Al2In3N2As3 [Cm] by DFT-PBE => average nearest-neighbor distance around Al (CN = 2) 2.011 angstrom